MgZnSSe [Cm], Al_Zn center (site 1 of 3), 1/9 substitution by vdW-DF2 (remark: doubtful: it includes the strain energy of another functional's geometry) → substitution energy 0.51 eV
Co6AgCu [C2/m], Fe_Co center (next to 2 Ag, 8 Co and 2 Cu), 1/24 substitution by r²SCAN (remark: doubtful: it includes the strain energy of another functional's geometry) → substitution energy -0.16 eV
KCNSe [P21/c], (010) surface, 3.7 Å film by r²SCAN → electron affinity 1.21 eV
(11-20) Mo3MnAl2C2 surface [P3m1], thickness t = 7.4 Å by r²SCAN (remark: doubtful) → surface energy 2.40 J/m2
ZrMnFeP2 [I-4m2], Hf_Zr center, 1/5 substitution by LDA (remark: doubtful: it includes the strain energy of another functional's geometry) → substitution energy 0.30 eV
Ba3Cu2Fe2O5Se2 [I4/mmm], V_Se[0] center, 28-atom supercell by AM05 (remark: not the ground state) → density of states within about 0.4 eV of the Fermi level 0.413 states/eV per atom, spin polarisation near the Fermi level -24.35 %, net spin moment of the cell 15.69 μB, largest spin moment on one atom 3.328 μB
Al4N3P [Pm], Si_P center, 1/4 substitution by HSE → lattice constant a 5.368 Å, lattice constant b 3.138 Å, lattice constant c 5.863 Å, mean distance from the doped site to its 4 nearest neighbours 2.365 Å, change in volume per atom -0.711 %
BaSrBiSbO6 [R3], Pb_Bi center, 1/4 substitution by AM05 (remark: doubtful) → net spin moment of the cell 0.406 μB, largest spin moment on one atom 0.083 μB
InSeO3F [P2_1/m] by HSE → calculated smallest direct gap 5.273 eV
Mg2Rh6C [Fm-3m] by PET-OMat-S (machine-learned potential) (remark: without LO-TO splitting) → highest zone-center phonon 551 cm-1
gadolinium indate [P6_3cm], Pb_In center, 1/6 substitution by SCAN+rVV10 (remark: doubtful: it includes the strain energy of another functional's geometry) → substitution energy 2.69 eV
La2YNi [P4mm], (110) surface, 9.8 Å film by r²SCAN (remark: doubtful) → density of states within about 0.2 eV of the Fermi level 1.065 states/eV per atom
NbSe2 [P63/mmc], N substituting for Se (site 1 of 2), 3.12% N by r2SCAN+D3(BJ) → lattice constant a 3.464 Å, lattice constant c 25.00 Å, mean distance from the doped site to its 3 nearest neighbours 2.005 Å, change in volume per atom -0.478 %
RhTeBr [P3m1], free-standing 2D crystal, 3-layer stack by PET-OMat-S+D3(BJ) (machine-learned potential) → cleavage energy 0.42 J/m2
(010) Pt2B surface [Fddd], thickness t = 6.4 Å by r²SCAN (remark: doubtful) → density of states within about 0.2 eV of the Fermi level 0.365 states/eV per atom
RhCu2 [P-3m1], Ag_Rh center, 1/9 substitution by PBEsol+DMFT → largest lasting moment of a d shell in the paramagnet 0.173 μB, largest instantaneous moment of a d shell 1.230 μB
NbBr2I2 [Immm] by HISS → calculated widest gap near the Fermi level 2.170 eV, calculated gap between filled and empty levels 2.170 eV
VPt3S4Se4 [Pm] by vdW-DF (remark: doubtful: the gap is so narrow that the bands may be crossed or inverted) → calculated band gap 0.12 eV
Rh4CuAl5 [P4/mmm] by HISS → calculated band gap 0.00 eV
Mn4CrO8 [C2/m], Mn_i[0] center, 26-atom supercell by r²SCAN (remark: not the ground state) → largest shift of a host atom 1.845 Å
Ca3Y [P4/nmm], (110) surface, 8.0 Å film by HSE → work function 2.74 eV
BaPdSn [P213], (001) surface, 7.1 Å film by HSE → work function 3.28 eV
(10-10) SrPtAl2 surface [R-3m], thickness t = 9.9 Å by HSE → work function 3.07 eV
AuInTe2 [Pccm], free-standing 2D crystal, 4-layer stack by r2SCAN+D3(BJ) → electron affinity 4.50 eV
(100) La2SnO surface [P4/nmm], thickness t = 9.4 Å by r2SCAN+D3(BJ) → density of states within about 0.2 eV of the Fermi level 0.349 states/eV per atom
MoMnFeAl [F-43m], Cd_Mn center, 1/8 substitution by r²SCAN → lattice constant a 5.863 Å, mean distance from the doped site to its 8 nearest neighbours 2.636 Å, change in volume per atom 2.451 %
(110) Ti4IrAu surface [P4/mmm], thickness t = 8.6 Å by GAM → density of states within about 0.2 eV of the Fermi level 1.262 states/eV per atom
Y3Zn4Al7 [C2/m], Mg substituting for Zn (9-fold site), 1 in 12 by GGA-PBEsol → density of states within about 0.4 eV of the Fermi level 0.362 states/eV per atom
(10-10) Sc2CoAl3 surface [P6_3/mmc], thickness t = 13.6 Å by EV93 → work function 3.23 eV
ScWO4 [Cmmm] by GGA-PBEsol → lowest optical phonon at the zone centre (negative if imaginary) 115.0 cm⁻¹
(100) uranium borocarbide surface [Cmcm], thickness t = 5.4 Å by HSE → calculated band gap 0.00 eV
Mg3La3PdAu2 [P-62m] by r2SCAN+SOC → density of states within about 0.2 eV of the Fermi level 0.800 states/eV per atom